Crystal & Space group & Case & Functional & Remark & Mean electron mass [electron masses] \\
\hline
Hg2Cd2S3Se & P3m1 & - & r2SCAN & - & 0.05 \\
PbCdSSe & R3m & - & PBEsol & - & 0.21 \\
GeSi$_6$ & No. 160 & - & LDA & - & 0.26 \\
Hf$_2$SrBaO$_6$ & No. 123 & +2% uniaxial strain along [110], other dimensions held & PBE & doubtful: the cells may differ in a second way, such as a distortion that only some of them made, so their differences needn't come from the stated change & 0.51 \\